Calculated properties

Compound, Symmetry, Case, Functional, Computed Eg [eV]
InB3N4, No. 44, at 3 GPa, mBJ, 1.69